Simulation summary

Q: What does HSE06 hybrid DFT give for the (010) face of monoclinic BaMoO3(SeO3) [#14] (outermost layer a half-occupied layer of O, subsurface O, Mo, a half-occupied layer of O and Se, from the bulk band edges)?
A: The electron affinity (EA) is 4.51 eV.